Computed values

* amorphous InZnO_x (In/Zn = 1/2), Zn atom (bonded to 4 O; 3.76 Å from the defect) at an O vacancy (charge +2; the missing O was bonded to 1 In and 3 Zn; nearest metals Zn at 1.8 Å, In at 2.5 Å, Zn at 2.5 Å, Zn at 2.6 Å and In at 3.3 Å): LAK on r2SCAN geometries (remark: such values missed their lab check; a learned potential made the glass; includes a lasting rearrangement of the glass) ⁶⁷Zn quadrupole coupling C_Q (eQV_zz/h) 25.1 MHz
* amorphous indium gallium zinc oxide with an atomic ratio of In:Ga:Zn = 4:1:1, Ga atom (bonded to 4 O; 3.77 Å from the defect) at interstitial H (charge -1; as H on metal; nearest metals In at 1.8 Å, In at 2.1 Å, Zn at 3.0 Å, In at 3.1 Å and In at 3.4 Å): HSE06 on r2SCAN geometries (remark: such values missed their lab check; a learned potential made the glass; usually not the lowest form at this charge) ⁷¹Ga quadrupole coupling C_Q (eQV_zz/h) 6.9 MHz
* rutile tin dioxide in P4_2/mnm, Sn-site vacancy (VSn), spin-polarized, total moment 0 μB at charge state 0 and 1 μB at charge state -1, not the lowest-energy structure but a metastable one at charge state 0: r²SCAN (remark: the same atoms are lower as another defect; a lower electronic state was found; one vibration describes it poorly; such values missed their lab check) Huang–Rhys factor S for relaxation in charge state 0 from the geometry of charge state -1 12, effective mode energy in charge state 0, one-dimensional 0/-1 configuration coordinate 60 meV, effective mode energy in charge state -1, one-dimensional 0/-1 configuration coordinate 34 meV
* amorphous Al2O3 film on amorphous InGaZn4O7, O vacancy with added N (charge +2; spin moment 1 μB; 0.6 Å into the amorphous InGaZn4O7 from the interface; nearest its centre are N at 0.0 Å, O at 1.3 Å and Ga at 1.9 Å) in a stack: PBEsol on HSE06 geometries (remark: atoms' shifts narrowly missed their lab check; one small model of the interface; includes a wider rearrangement of the stack) defect-induced chemical shift of the oxygen 1s binding energy (initial state, one atom, 2nd highest value among 3 environments at 3.0 Å from the defect centre) 0.05 eV, defect-induced O 1s BE shift without final-state effects (one atom 3.0 Å from the defect center, maximum signed value of the 3 site types there) 0.28 eV, initial-state O 1s XPS shift produced by the defect at a single atomic site 3.1 Å from its center 0.30 eV, initial-state Ga 2p XPS shift produced by the defect at a single atomic site 3.2 Å from its center 0.19 eV, initial-state contribution to the defect-induced O 1s binding-energy shift ΔEB of an individual atom 3.3 Å from the defect center (algebraically lower of 2 distinct shifts at that distance) 0.17 eV, defect-induced initial-state O 1s binding-energy shift for one atom 3.3 Å from the defect center (higher-valued of 2 site types at that distance) 0.46 eV
* epitaxial Al0.25Ga0.75N on GaN(0001) with no misfit strain relaxation, N atom (bonded to 3 Ga at 1.87 to 2.02 Å and 1 Al at 1.91 Å; 3.2 Å from the defect's centre; 1.0 Å into the Al0.25Ga0.75N from the interface at the Ga face (0001) of GaN) at an N vacancy (charge +3; 1.0 Å into the Al0.25Ga0.75N from the interface at the Ga face (0001) of GaN) in a stack: r2SCAN ΔSCF on HSE06 geometries (remark: atoms' shifts narrowly missed their lab check; one small model of the interface; the alloy is an ordered stand-in; includes this model's interface dipole) N 1s BE shift (reference: mean line position inside defect-free GaN) 1.25 eV
* amorphous InGaO_x (In/Ga = 1/5), Ga atom (bonded to 4 O; 3.01 Å from the defect) at an O vacancy holding two H (charge 0; as two H on metals; the missing O was bonded to 1 In and 2 Ga; nearest metals Ga at 2.0 Å, In at 2.0 Å, Ga at 2.4 Å, Ga at 3.0 Å and Ga at 3.2 Å): r²SCAN (remark: not checked against measurements; a learned potential made the glass; with the core hole its sign may differ) initial-state Ga 1s binding energy relative to the average for gallium in the defect-free film 0.05 eV, initial-state chemical shift of the Ga 1s XPS binding energy from the same atom's defect-free value 0.09 eV
* fluorinated monoclinic HfO2(001), with 7.6 bridging F per nm², Cl atom (bonded to Ti; Cl-Ti 2.19 Å) of intact adsorbed TiCl4, coverage 0.95 per nm²: PBEsol ΔSCF on r2SCAN+rVV10 geometries (remark: its lab check passed, but had no case like this; one of several forms of this termination; the surface is metastable, as it has a lower form) EB(Cl 2p3/2) (adsorbate-free surface E_vac = 0, calibrated to one experimental line) 204.37 eV
* loss of one Cl from adsorbed SiClOC(CH3)(CHC(CH3)(O)) to adsorbed SiOC(CH3)(CHC(CH3)(O)) plus adsorbed Cl on Sc/Si-terminated ScSi(010) in the c < a < b setting: harmonic transition-state theory on rev-vdW-DF2 (remark: this method missed its lab check on barriers) log10 of the forward rate coefficient in s⁻¹ at 200 °C 12.5, log10 of the forward rate coefficient in s⁻¹ at 300 °C 12.6, log10 of the forward rate coefficient in s⁻¹ at 400 °C 12.6, log10 kb (s⁻¹ per site, unit coverages) at 300 °C 4.9
* rutile GeO2 in P42/mnm, Zn on Ge's site, charge -1, spin 1/2, about D2h symmetry, nucleus: Ge with 6 O at 1.84 to 1.93 Å, 2.87 Å from the atom with the most spin, mean of 2 alike: PBEsol on HSE06 geometries (remark: not a gapped ground state in this method; the isotropic part lacks core polarization) ⁷³Ge Fermi contact hyperfine interaction 6.78 MHz, uniaxial part (A∥ − A_iso)/2 of the Ge-73 hyperfine tensor -0.17 MHz
* subsurface H_i in Mo3Si(110) (Si termination), H coverage 10.3 atoms/nm² (7 per cell), most weakly bound atom at its most stable site 2.15–4.3 Å below the surface, the rest staying adsorbed: rev-vdW-DF2 frequency ν of the softest of the three localized H modes with the host held fixed 1207 cm^-1, second lowest of the three H normal-mode frequencies in a rigid host 1302 cm^-1, vibrational wavenumber of H in the frozen host (highest of its three modes) 1807 cm^-1
* gaseous HfOF, name: fluorooxohafnium: binary-encounter-Bethe (BEB) theory on G0W0 levels//ωB97X-D3(BJ) (remark: not checked against measurements) peak total electron-impact ionisation cross-section 7.72 Å², incident electron energy at maximum ionization cross section 83 eV
* W2C in P-31m, In migration by the vacancy mechanism, on W's site, paired with a vacancy of W, rich limits set by the pure elements or spontaneous vacancies, ignoring other compounds: r²SCAN (remark: this method missed its lab check; diffusion in real samples may be far faster) W-rich activation energy for diffusion via equilibrium vacancies 4.15 eV, C-rich activation energy for diffusion via equilibrium vacancies 4.11 eV
* GaAlSb2 in P-4m2, Ge replacing Al (GeAl), alloy with ordered site occupancies: r2SCAN+rVV10 with HSE06 band edges (remark: this method missed its lab check) most positive thermodynamically stable charge state 1 e, q_min (lowest stable charge state) 0.00 e
* 3C-silicon carbide, B-B pair (BC–BSi), 3C polytype, charge -1, spin 1/2, about C3v symmetry, nucleus: Si with 4 C at 1.88 to 1.89 Å, 4.79 Å from the atom with the most spin, mean of 3 alike: PBEsol on HSE06 geometries spin-up minus spin-down electron count in the atom's Voronoi cell 0.003 electrons
* α-cristobalite SiO2(101) surface with 4.9 single silanol groups/nm², reaction O-H* + Ta(OEt)5 → O-Ta(OEt)4* + EtOH (first ligand exchange), simulation cell of area 1.63 nm²: rev-vdW-DF2//r2SCAN+rVV10 (remark: r2SCAN+rVV10 missed its lab check on barriers; the path ends above the lowest product, and the step's own rise may be far lower) effective activation barrier E_eff (maximum height of any state above any preceding state, desorption included) 1.08 eV
* SiO2 on (001)-oriented Si0.75Ge0.25 strained to match the silicon lattice, Ge atom (bonded to 3 Si at 2.39 to 2.47 Å; 2.0 Å from the defect's centre; 6.6 Å into the Si0.75Ge0.25 from the interface) at a Ge vacancy (charge -1; spin moment 1 μB; 7.7 Å into the Si0.75Ge0.25 from the interface) in a stack: PBEsol ΔSCF on HSE06 geometries (remark: atoms' shifts narrowly missed their lab check; one small model of the interface; the alloy is an ordered stand-in) initial-state term of the Ge 2p XPS chemical shift, measured from the mean peak position within the Si0.75Ge0.25 layer of the defect-free model -0.51 eV, core-hole relaxation part of the Ge 2p chemical shift with respect to the mean line inside the defect-free Si0.75Ge0.25 -0.17 eV
* amorphous indium gallium zinc oxide with an atomic ratio of In:Ga:Zn = 2:1:3, O atom (neighbours Zn at 2.06 Å (which has 6 O), In at 2.10 Å (5 O), Zn at 2.11 Å (5 O), In at 2.37 Å (6 O)), defect-free quenched configuration #2, spectral broadening 1 eV, measured ZnO peak used as the energy calibration standard: LAK with a full core hole on r2SCAN geometries (remark: such values missed their lab check; a learned potential made the glass) rising-edge energy at 0.25 Mb in the O K-edge absorption spectrum 531.03 eV, O K-edge absorption centroid position in the 528–548 eV window 538.14 eV, energy position of peak 1 of 2 in the O K-edge X-ray absorption near-edge structure 534.0 eV, E_peak (O K-edge XAS, 2nd of 2 peaks) 540.1 eV
* bare Pt(111), N atom (in NH; bonded to H, and to 3 Pt of the surface) of the adsorbed product of the step NH2* → NH* + H* (earlier: NH2 is adsorbed alone), coverage 0.94 per nm²: RPBE ΔSCF on r2SCAN+rVV10 geometries (remark: the program warned about the relaxation's electronic state; the product may have lower forms) N 1s binding energy (referenced to the Fermi level, calibrated to one measured line) 398.14 eV
* amorphous GaZnO_x (Ga/Zn = 1/5), O atom (bonded to 1 Ga and 2 Zn; 3.06 Å from the defect) at an O vacancy with one H 2.4 Å away (charge -1; as H on metal; the missing O was bonded to 4 Zn; the metals nearest to the vacant site are Zn at 1.6 Å, Zn at 1.6 Å, Zn at 1.8 Å, Zn at 2.3 Å and Zn at 3.2 Å): r²SCAN (remark: not checked against measurements; a learned potential made the glass; the structure isn't a minimum in HSE06; it may ionize in a larger cell; metals trap two of the electrons, and in HSE06 such forms are almost never as stable as charge +1; without the cell's charged background, about 0.2 eV higher per unit of positive charge; with the core hole its sign may differ) initial-state O 1s binding energy relative to the average for oxygen in the defect-free film -0.33 eV, initial-state chemical shift of the O 1s XPS binding energy from the same atom's defect-free value 0.02 eV
* the gas-phase oxidative addition Rh(Me-amd)(CO)2 + H2O → RhH(Me-amd)(OH)(CO)2, Me-amd: N,N'-dimethylacetamidinate: r2SCAN-D4//ωB97X-D3(BJ) (remark: the same calculation in ωB97M-V missed its lab check on activation energies) ΔH‡(298 K) relative to separated reactants on the singlet surface 144.7 kJ mol⁻¹
* monolayer AgScP2S6 in the CuInP2S6 structure, paraelectric phase, on the ferroelectric lattice: DFT-LDA (remark: not checked against measurements; it has no polar well) energy relative to the polar phase 0.0 meV per 10-atom cell
* reaction HCOOH* → COOH* + H* on Ru(10-15) precovered with 2.2 TMM per nm², 1.35 nm² cell, tmm: trimethylenemethane: RPBE//rev-vdW-DF2 (remark: the layer rearranges into a lower form than its reference; an adsorbed state may be short-lived; the layer has a lower arrangement that the search missed; the barrier may be too high, as the path starts above the reactants' lowest state; counts from the reactant's rearranged layer; the top may be too high, as its layer is in a higher form than the reactant's; the search may have missed a lower arrangement of the layer) forward activation barrier from the adsorbed reactant 0.48 eV
* amorphous indium gallium zinc oxide with an atomic ratio of In:Ga:Zn = 3:1:1, O atom (neighbours In at 2.12 Å (which has 4 O), In at 2.13 Å (4 O), In at 2.28 Å (6 O), In at 2.40 Å (6 O); 2.31 Å from the defect) at an O vacancy (charge +2; the missing O was bonded to 2 In and 2 Zn; nearest metals Zn at 2.1 Å, In at 2.2 Å, In at 2.4 Å, Zn at 3.1 Å and In at 3.8 Å): LAK ΔSCF on r2SCAN geometries (remark: not checked against measurements; a learned potential made the glass; without the cell's charged background, about 0.2 eV higher per unit of positive charge) ΔEB(O 1s) with respect to the pristine-film O average 0.86 eV
* corundum (alumina), C-Y pair (CO–YAl), charge 0, spin 1, about C1 symmetry, nucleus: O with 4 Al at 1.85 to 1.99 Å, 2.63 Å from the atom with the most spin: DD-PBE0 on HSE06 geometries ¹⁷O A_iso -11.3 MHz, ¹⁷O dipolar hyperfine coupling T (A∥ = a_iso + 2T) -4.03 MHz, ¹⁷O CQ 2.57 MHz, spin-up minus spin-down electron count in the atom's Voronoi cell 0.046 electrons